First-principles data

According to revPBE, CaMg2Sb2 (space group P-3m1, No. 164) (+1% axial strain in the [11-20] direction) has a calculated band gap of 0.77 eV.
At the GGA-PBEsol level, MgCuP (space group Pnma, No. 62) (biaxially strained by +2% in the (100) plane, cell otherwise fixed) (remark: doubtful: the gap is so narrow that the bands may be crossed or inverted) shows a calculated smallest direct gap of 0.525 eV.
At the SevenNet-0 (machine-learned potential) level, Zr2CSn MAX phase shows an elastic constant C44 of 46.73 GPa, a Poisson's ratio (Hill average) of 0.343, a longitudinal speed of sound in a polycrystal of 5.063 km/s, a transverse speed of sound in a polycrystal of 2.475 km/s and an elastic Debye temperature of 314.2 K.
At the revPBE+D3(BJ) level, ordered Rb1.5K1.5AuO (space group P-4m2, No. 115) (remark: doubtful: the gap is so narrow that the bands may be inverted) shows an electron effective mass of 0.34 m_e.
At the DFT-LDA level, YGa2AlN4 (space group P-42m, No. 111) (remark: doubtful: it includes the strain energy of another functional's geometry) shows a formation energy of -1.06 eV/atom.
At the GFN1-xTB (tight binding) level, aluminum monophosphide (AlP) (space group P6_3/mmc, No. 194) (remark: doubtful: it relaxed to a cell whose proportions differ from the given one's by over 8%) shows a volume of 29.3 Å³/atom.
At the PET-MAD-S 1.6 (machine-learned potential) level, ordered Sc0.5In0.5N (space group C2/m, No. 12) (+1.6% isotropic strain within the (001) plane) shows a volume of 12.2 Å³/atom.
According to r2SCAN+D4, elemental antimony (Sb) (space group Pm-3m, No. 221) (initialized in Pm-3m symmetry) has a bulk modulus of 65 GPa. Experimentally, Sb (R-3m) has a bulk modulus of 40.43 GPa (298 K, isothermal).
According to LDA+U, PbBi2TiO6 (space group R3, No. 146) (biaxially strained by +2% in the (0001) plane, cell otherwise fixed) has a hole mass (harmonic mean over directions) of 0.941 m_e, an energy relative to the unstrained cell of 12.72 meV/atom and a mean in-plane stress, positive in tension of 6.652 GPa.
According to PET-OMAD-S (machine-learned potential), chalcopyrite ZnSiAs2 (space group I-42d) (on the lattice of ZnGeAs2) has a shear modulus (Hill average) of 42.48 GPa, a Young's modulus (Hill average) of 102.5 GPa, an elastic constant C11 of 97.28 GPa, an elastic constant C12 of 38.31 GPa, an elastic constant C13 of 38.61 GPa and an elastic constant C33 of 98.65 GPa.
According to HSE06@PBE, Cd6S4TeSe (space group R3) has a calculated band gap of 1.62 eV.
According to GGA-PBEsol, aluminium orthophosphate (AlPO4) (space group I-4, No. 82) (remark: doubtful) has a Poisson's ratio (Hill average) of 0.088. Measurements on AlPO4 (α-quartz type, P3121) find a Poisson's ratio of 0.09 (298 K, Hill average from single-crystal constants, ultrasonic pulse).